Calculated properties

compound; symmetry; system; functional; remark; result
Nb3TeI7; P3m1; -; r²SCAN+rVV10; -; formation energy from the elements -0.68 eV per atom
VNbBaO6; P3; at T = 300 K; r2SCAN; -; "cubic anharmonic force as a percentage of the harmonic force at classical thermal displacements 14; Γ_4ph as a percentage of Γ_total for heat-carrying phonons 9; coherences' conductivity κ_C as a percentage of total lattice thermal conductivity 14"
VSrAsO6; P-31c; -; r2SCAN; -; "minimum As–O interatomic distance 1.83 Å; minimum V–O interatomic distance 1.87 Å; minimum Sr–O interatomic distance 2.53 Å"
Ag3YTe3; R-3; holes; r²SCAN + SOC; -; (S²σ/τ)_max at T = 300 K subject to abs(S) ≥ 100 μV/K 2.1 ×10¹⁰ W/(m K² s)
Hg3Cs2Ge2S8; P-1; -; r²SCAN+rVV10; -; "hull distance 0.0 meV/atom; E_coh per atom 3.10 eV per atom; ρ 5.06 g cm⁻³; formation energy E_f calculated with spin–orbit coupling (SOC) -0.673 eV per atom"
monoclinic TaInO4; -; holes; HSE06 + SOC; -; "Seebeck coefficient S at T = 600 K and doping concentration 1e+18 cm⁻³ 824 μV/K; Seebeck coefficient S at T = 600 K and doping concentration 1e+19 cm⁻³ 625 μV/K; Seebeck coefficient S at T = 600 K and doping concentration 1e+20 cm⁻³ 428 μV/K; Seebeck coefficient S at T = 600 K and doping concentration 1e+21 cm⁻³ 241 μV/K"
MgTeO4; P2/c; -; r2SCAN; -; "Mg RMS displacement per axis at 0 K 0.050 Å; Te RMS displacement per axis at 0 K 0.028 Å; O RMS displacement per axis at 0 K 0.052 Å"
hexagonal Li2O2; P63/mmc; at T = 300 K; r2SCAN; -; "frequency ω at which the normalized cumulative κ_L reaches 50% 185 cm^-1; frequency ω at which the normalized cumulative κ_L reaches 90% 337 cm^-1"
InTlS2-III; P63/mmc; at T = 300 K; r2SCAN; -; "median mean free path (MFP) of heat-conducting phonons 4.7 nm; median speed of heat-carrying phonons 1.8 km s⁻¹; thermal-conductivity-weighted median phonon lifetime 3.2 ps"
zabuyelite (Li2CO3); -; -; r2SCAN; -; "maximum phonon frequency 1624 cm^-1; highest longitudinal-optic mode frequency at the Brillouin zone centre 1624 cm^-1; DOS-weighted average phonon frequency ω_av 566 cm^-1; equivalent Debye temperature for the first phonon frequency moment 1086 K; largest frequency gap in the phonon band structure 299 cm^-1; energy of zero-point lattice vibrations 105.3 meV/atom"
tetragonal InTlSe2; -; at T = 300 K; r²SCAN+rVV10; -; "median mean free path (MFP) of heat-conducting phonons 4.1 nm; median speed of heat-carrying phonons 1.4 km s⁻¹; thermal-conductivity-weighted median phonon lifetime 2.4 ps"
spinel Sn3N4; -; holes; r²SCAN + SOC; The undoped crystal's own electrons and holes change the coefficient by 10 μV/K or more up to 10¹⁹ per cm³ at 900 K, and the second set's often at heavier doping and lower temperature too. Those values, of which some even have their sign reversed, hang on the gap, and on giving electrons and holes the same relaxation time. r2SCAN usually makes a gap too narrow. HSE06 gives these bands a gap of 1.64 eV; "Seebeck coefficient S at T = 900 K and doping concentration 1e+18 cm⁻³ -181 μV/K; Seebeck coefficient S at T = 900 K and doping concentration 1e+19 cm⁻³ 639 μV/K; Seebeck coefficient S at T = 900 K and doping concentration 1e+20 cm⁻³ 503 μV/K; Seebeck coefficient S at T = 900 K and doping concentration 1e+21 cm⁻³ 304 μV/K"